Simulation summary

Compound	Symmetry	Case	Theory	Result
Sn2Hg3MgSe8	C2	-	GLLB-SC	conduction-band effective mass 0.11 mₑ
Al2VTi3C2	P3m1	(0001) plane strained biaxially by +2%, remaining dimensions unchanged	r²SCAN	mean nearest-neighbour distance 2.285 angstrom; minimum first-shell distance around Al 2.788 angstrom; longest center-to-vertex distance in the Al coordination polyhedron 3.068 angstrom